r2SCAN+rVV10 gives melt-quenched amorphous Ti-Mg-O (cation ratio Ti:Mg = 51:49) (remark: a learned potential made the glass; this method failed its lab check; its conductivities tend to be low) an AF thermal conductivity at 600 K of 1.59 W/mK. r2SCAN gives a-Ca-Zr-Mg-P (20 at.% Zr, 16 at.% Mg and 5 at.% P, balance Ca) (remark: a learned potential made the glass; the alloy has partly unmixed) a density of 2.31 g cm⁻³. r2SCAN+rVV10 gives melt-quenched amorphous Si21.8Y13.9Al1.9O53.1N9.4 (remark: a learned potential made the glass) a harmonic specific heat at 500 K of 0.716 J g⁻¹ K⁻¹ and a harmonic specific heat at 600 K of 0.754 J g⁻¹ K⁻¹. HSE06 predicts that C at the O position (C_O) in melt-quenched amorphous LaAlO3 (remark: this method failed its lab check; a learned potential made the glass) has a standard deviation over sites of the +1/-2 transition level above the valence band edge of 0.26 eV.